crystal & symmetry & system & theory & remark & length of the most stretched Rh–Rh bond at 10% biaxial strain [angstrom] & length of the most stretched Rh–Rh bond at 12% biaxial strain [angstrom] & length of the most stretched Rh–Rh bond at 14% biaxial strain [angstrom] & length of the most stretched Rh–Rh bond at 16% biaxial strain [angstrom] & length of the most stretched Rh–Rh bond at 18% biaxial strain [angstrom] \\
\hline
cubic Rh (rhodium) & Fm$\bar{3}$m, #225 & stretched equally in all directions within (110), thickness unconstrained & r²SCAN & run without spin, though a magnetic state lies lower at the highest stress; past the first instability in r2SCAN & 2.956 & 3.010 & 3.063 & 3.117 & 3.171 \\